Computed values

We ran r2SCAN with semicore states on a Ga atom (bonded to 4 O at 1.85 to 1.88 Å) in a-InGaZnO (In:Ga:Zn = 2:1:1) (pristine, quenched model 2) (remark: such values missed their lab check; a learned potential made the glass) and found that its ⁷¹Ga C_Q is 6.8 MHz. We ran HSE06 on r2SCAN geometries on an O atom (bonded to 2 Ga and 1 Zn; 3.68 Å from the defect) at an O vacancy holding one H (charge +1; as H on metal; the missing O was bonded to 2 Ga and 1 Zn; nearest metals Ga at 1.8 Å, Zn at 2.0 Å, Ga at 2.5 Å, Zn at 3.1 Å and Ga at 3.3 Å) in a-GaZnO (Ga:Zn = 2:1) (remark: such values missed their lab check; a learned potential made the glass) and found that its electric quadrupole coupling constant C_Q of the O-17 nucleus is 5.21 MHz. When electron ionization of gaseous GeF₂(NH₂)₂ with neutral loss of GeF₂(NH₂) to leave NH₂⁺ and 2 free electrons is calculated with r2SCAN-D4//ωB97X-D3(BJ) (remark: not checked against measurements), the 0 K thermochemical limit for the reaction is 14.59 eV. We ran r2SCAN+rVV10 with HSE06 band edges on Siᵢ in α-germanium telluride (remark: a lower state may be missing; spin-orbit coupling matters here, and is left out; this method missed its lab check) and found that its (1−/2−) double acceptor level above the valence band is 0.37 eV and its (1−/2−) double acceptor level below the conduction band is 0.35 eV.